Simulation summary

G₀W₀@r²SCAN (with r²SCAN's spin-orbit coupling added) run on alpha-PbO2-type germanium dioxide finished: calculated excess of the least direct gap over the band gap by G0W0 with spin-orbit coupling = 0.00 eV
r2SCAN run on C3 Mo1 Ti2 (space group No. 194), (101̄2) slab finished: surface energy = 2.69 J/m2
r2SCAN run on TaWB2 (space group I41md) finished: density = 14.92 g/cm³, energy above competing phases = -7 meV/atom, cohesive energy = 7.72 eV/atom, states at Fermi level = 0.29 per eV per atom
HSE06 run on alpha-lithium aluminate finished: calculated band gap = 8.45 eV
DD-r²SCANH with spin-orbit coupling run on Br3 Cl3 I1 Nb3 Te1 (space group No. 156) finished: calculated band gap = 1.91 eV
r2SCAN run on Cu6 Hf2 In3 Li1 O12 (space group No. 162) finished: shear modulus = 38 GPa, Young's modulus = 104 GPa
r2SCAN run on C4 Mo1 V3 (space group No. 194) (remark: the magnetic order is undecided) finished: largest atomic moment = 0.19 μB, magnetisation = 0.06 T, size of the spin polarisation at Fermi level = 42 %, lead of parallel spins over the best other order = 1 meV per magnetic atom
HSE06 run on thulium borate (space group No. 167) finished: electronic permittivity = 3.07, lowest optical vibration at Γ = 108 cm⁻¹, highest vibration at Γ, with the longitudinal shift = 1399 cm⁻¹